[r2SCAN+rVV10] α-cristobalite SiO₂(101) with single silanols (one OH per surface Si) at 4.9 per nm², reaction O-SiMe3* + Ta(NMe2)5 → O-Ta(NMe2)4* + SiMe3(NMe2) (inhibitor's displacement; following O-H* + SiMe3(NMe2) → O-SiMe3* + HNMe2; the grafted Si is bonded to one O of the surface), 1.63 nm² surface cell (remark: the saddle covers only part of the step): Bader charge of the reacting O atom at the transition state = -1.60 e, Bader charge of the reacting Si atom at the transition state = 2.94 e, Bader charge of the reacting Ta atom at the transition state = 2.60 e, Bader charge of the reacting N atom at the transition state = -1.40 e
[HSE06 ΔSCF on r2SCAN+rVV10 geometries] bare m-HfO₂(001) surface, surface Hf atom (bonded to 4 O, and to O of the adsorbate; 0.9 Å below the adsorbate-free surface's top heavy atom) beside reacted HCOOH (split into CHO2 (on Hf) and H (on O)), areal coverage of 0.95 per square nanometer (remark: its lab check passed, but had no case like this; the surface is metastable, as it has a lower form; other products may be lower; less sure for a transition metal in a compound): core-level Hf 4f7/2 binding-energy shift (relative to the substrate's own line) = 0.15 eV